First-principles data

Q: What does RPBE//rev-vdW-DF2 give for the reaction CH3CH2C(O)CCHC* → CH3CHC(O)CCHC* + H* on Mo(110) (remark: not checked against measurements)?
A: The reaction energy with each species adsorbed separately is -0.02 eV.

Task: estimate the DLPNO-CCSD(T)/CBS//B3LYP-D4 plus ωB97M-V/SMD solvation result for the wet-etch step in which aqueous HF2⁻ breaks the Si-O bond of the SiO2 cluster model Si(OSiH3)F2-OSiH3 (3 added explicit waters, c(etchant) = 1 mol/L, along the associative path) (remark: this method missed its lab check; in ωB97M-V/SMD it lies below a neighboring minimum, so is no barrier from that side).
Answer: G_rel of the 1st TS (forming Si–F bond, 25 °C, zero at separated reactants) 29.2 kJ/mol

Task: estimate the B2GP-PLYP-D3(BJ)//ωB97X-D3(BJ) result for the gas-phase ion-pair formation e⁻ + SiH3(dmp) → SiH2(dmp)⁺ + H⁻ + e⁻ (dmp: 3-dimethylaminopropyl) (remark: not checked against measurements).
Answer: thermochemical threshold at 0 K 7.34 eV

Task: estimate the r2SCAN result for Ga substituting for W at the (110) stacking fault in tetragonal tungsten disilicide (WSi2) in I4/mmm (fault vector 1/4[1-11]) (remark: not checked against measurements).
Answer: E_seg at the site nearest the fault plane, negative for binding -0.104 eV and ΔE_seg (most favorable site near the fault, negative = segregation favored) -0.309 eV

Q: What does r²SCAN-D4//ωB97X-D3(BJ) give for gaseous AlBr (name: aluminium monobromide) (remark: this method's mean absolute error is over its lab check's limit)?
A: The vertical ionization potential is 8.90 eV.

Q: What does rev-vdW-DF2 give for cyclo[CH2CH2CH2CHCHCH] adsorbed on W(110) (remark: this method missed its lab check)?
A: The formation energy referenced to gas-phase CH4 and H2 is 3.62 eV.

Q: What does rev-vdW-DF2//r²SCAN+rVV10 give for the reaction Ni(CH3)2* → Ni vacancy + Ni(CH3)2(g) at a top Ni atom (originally bonded to 5 Cl) on NiCl2 surface with (10-14) orientation (surface area of 1.44 nm² per cell) (remark: not checked against measurements; another spin state is close in energy; includes a rearrangement of the surface; its electronic state is in doubt)?
A: The energy cost of releasing the etch product from the surface into the gas phase is 2.30 eV.

Q: What does LAK on r²SCAN geometries give for an In atom (bonded to 6 O at 2.11 to 2.38 Å) in amorphous oxide of In and Zn in the atomic ratio 1:1 (undefected host, quenched structure no. 3) (remark: such values missed their lab check, which had only other elements; a learned potential made the glass)?
A: The ¹¹⁵In quadrupolar coupling constant C_Q is -159 MHz.

Task: estimate the RPBE result for Cl diffusion in bulk Cu (remark: the same calculation in r2SCAN missed its lab check).
Answer: relative stability of substitutional Cl (energy above the lowest-energy Cl state there) 0.00 eV and energy of the Cl_Cu–V_Cu pair relative to the most stable Cl state there 0.24 eV

Q: What does PBE0-D3(BJ) give for gaseous ZrF4?
A: The μ is 0.01 D, the highest occupied molecular orbital energy is -12.21 eV, the computed energy gap between the HOMO and LUMO is 10.99 eV, the zero-point energy is 21.3 kJ/mol and the S⦵ at 298 K is 322 J/(mol K).

Task: estimate the r²SCAN+rVV10//PBE0-D3(BJ) result for the gas-phase reaction SiBr(CH3)3 → Si(CH2)(CH3)2 + HBr (remark: not checked against measurements).
Answer: enthalpy of reaction at 298 K 326.5 kJ/mol

Task: estimate the PBEsol ΔSCF on r²SCAN+rVV10 geometries result for an F atom (bonded to Mo, and to Ir of the surface; one of 3 alike) of intact adsorbed MoF6 on bare Ir(111) (coverage 0.98 per nm²) (remark: not checked against measurements; partly dissociated, with a bond stretched by over 18%).
Answer: F 1s binding energy shift relative to F bonded to Mo in gas-phase MoF6 (work function of the adsorbate-free surface added) -4.32 eV

Task: estimate the r²SCAN with semicore states result for an O atom (bonded to 2 Ga and 2 Zn at 1.87 to 2.15 Å) in amorphous In-Ga-Zn-O (In:Ga:Zn = 1:2:1) (undefected host, quenched structure no. 4) (remark: such values missed their lab check; a learned potential made the glass).
Answer: oxygen-17 quadrupolar coupling C_Q -3.81 MHz

Q: What does detailed balance with unit sticking on optB88-vdW//rev-vdW-DF2 give for CH3NH2 adsorbed on Ru/Si-terminated CsCl-type RuSi(110) (remark: the same calculation in rev-vdW-DF2 missed its lab check on binding energies)?
A: The base-10 logarithm of the desorption rate constant in s⁻¹ at 200 °C is 5.4, the base-10 logarithm of the desorption rate constant in s⁻¹ at 300 °C is 7.3 and the base-10 logarithm of the desorption rate constant in s⁻¹ at 400 °C is 8.6.

Task: estimate the r²SCAN+rVV10 result for a single Ag adatom on clean AlN(10-10) (not reacted with the substrate) (remark: this method missed its lab check).
Answer: energy required to remove the adatom from the surface to vacuum as a free atom 1.68 eV

Q: What does r²SCAN+rVV10 give for the reaction MoCl5 → MoCl4* + Cl* at a full inhibitor layer of aniline (bound by aniline + OH* → C6H6N* + H2O; 2.3 per nm²), less one molecule per cell, on hydroxylated m-ZrO2(-111) with 4.5 × 10¹⁴ bridging OH/cm² (A = 1.33 nm² per cell)?
A: The Mo–O distance between the reacting atoms in the transition state is 1.93 Å, the Cl–Zr distance between the reacting atoms in the transition state is 2.60 Å and the Mo–Cl distance between the reacting atoms in the transition state is 3.37 Å.